Computed values

Formula  Case  Method  Remark  ³¹P Fermi contact hyperfine constant [MHz]  ³¹P anisotropic hyperfine coupling constant b (A∥ = a + 2b) [MHz]
zinc blende gallium phosphide  phosphorus–gallium divacancy (V_P–V_Ga), charge +2, spin 1, about Cs symmetry, nucleus: P with 4 Ga at 2.36 to 2.37 Å, 7.63 Å from the atom with the most spin, mean of 2 alike  PBEsol on HSE06 geometries  the isotropic part lacks core polarization; in a test radical the isotropic part was over 25% off the all-electron value  14.1  6.90
zinc blende indium phosphide  In monovacancy (V_In), charge -1, spin 1, about C2v symmetry, nucleus: P with 3 In at 2.56 Å, with the most spin, mean of 2 alike  HSE06  a lower, rearranged state exists; the ground state is unsure; the isotropic part lacks core polarization  148  117